First-principles data

Ca$_{4}$CePa$_{3}$N$_{8}$ in R$\bar{3}$m by r2SCAN => Ce-projected spin moment magnitude from a calculation with spin-orbit coupling 0.68 μ_B, Pa-projected spin moment magnitude from a calculation with spin-orbit coupling 0.18 μ_B
RaMnF$_{6}$ in R$\bar{3}$m by r2SCAN+U => Mn-projected spin moment magnitude from a calculation with spin-orbit coupling 2.50 μ_B, total m$_{s}$ (with SOC) 3.00 μB per formula unit
V$_{2}$PdPt$_{3}$ in Cmmm by r2SCAN => V-projected spin moment magnitude from a calculation with spin-orbit coupling 1.65 μ_B
KCu2UBr8 in No. 2 by r2SCAN+U => Cu-projected spin moment magnitude from a calculation with spin-orbit coupling 0.28 μ_B, U-projected spin moment magnitude from a calculation with spin-orbit coupling 1.82 μ_B, total m$_{s}$ (with SOC) 0.91 μB per formula unit
MnPd6Sn in P4/mmm by r2SCAN => Mn-projected spin moment magnitude from a calculation with spin-orbit coupling 4.18 μ_B, total m$_{s}$ (with SOC) 4.60 μB per formula unit
CsKPuBr$_{6}$ in Cc by r2SCAN+U => Pu-projected spin moment magnitude from a calculation with spin-orbit coupling 3.83 μ_B, total m$_{s}$ (with SOC) 3.87 μB per formula unit
TlInUCl$_{6}$ in P$\bar{3}$1c by r2SCAN+U => U-projected spin moment magnitude from a calculation with spin-orbit coupling 1.78 μ_B, total m$_{s}$ (with SOC) 1.90 μB per formula unit
NaGdTe2 in R-3m by r2SCAN+rVV10 => Gd-projected spin moment magnitude from a calculation with spin-orbit coupling 7.00 μ_B
K3PaV2O8 in C2/m by r2SCAN => V-projected spin moment magnitude from a calculation with spin-orbit coupling 0.62 μ_B
CoTe2O5 in Pbcn by r2SCAN+U => Co-projected spin moment magnitude from a calculation with spin-orbit coupling 2.63 μ_B
Ce$_{2}$AuSi$_{3}$ in P$\bar{6}$m2 by r2SCAN => Ce-projected spin moment magnitude from a calculation with spin-orbit coupling 0.81 μ_B
CrReO$_{4}$ in C2/m by r2SCAN+U => Cr-projected spin moment magnitude from a calculation with spin-orbit coupling 2.34 μ_B, Re-projected spin moment magnitude from a calculation with spin-orbit coupling 0.36 μ_B
CaCu$_{3}$Fe$_{2}$Sb$_{2}$O$_{12}$ in Pn$\bar{3}$ by r2SCAN+U => Cu-projected spin moment magnitude from a calculation with spin-orbit coupling 0.64 μ_B, Fe-projected spin moment magnitude from a calculation with spin-orbit coupling 4.01 μ_B, total m$_{s}$ (with SOC) 7.00 μB per formula unit
Ra$_{2}$LuNpO$_{6}$ in Fm$\bar{3}$m by r2SCAN => Np-projected spin moment magnitude from a calculation with spin-orbit coupling 1.69 μ_B
W$_{2}$Cr$_{4}$Al$_{3}$C$_{3}$ in C2/c by r2SCAN => Cr-projected spin moment magnitude from a calculation with spin-orbit coupling 1.48 μ_B
Np$_{2}$PuScP$_{4}$ in P2/m by r2SCAN => Np-projected spin moment magnitude from a calculation with spin-orbit coupling 3.26 μ_B, Pu-projected spin moment magnitude from a calculation with spin-orbit coupling 4.35 μ_B, total m$_{s}$ (with SOC) 4.82 μB per formula unit